DFT results

1. monoclinic Pb2Sn4Te3Se3 in C2/m: r2SCAN+rVV10 (remark: doubtful: it includes the strain energy of another functional's geometry) enthalpy of mixing ΔH_mix from the Immm end members PbSn2Te3 and PbSn2Se3 16.62 meV atom⁻¹
2. monoclinic Pb2Sn4TeSe5 in C2: PBE0+SOC (remark: doubtful: it includes the strain energy of another functional's geometry) enthalpy of mixing ΔH_mix from the Immm end members PbSn2Te3 and PbSn2Se3 -7.104 meV atom⁻¹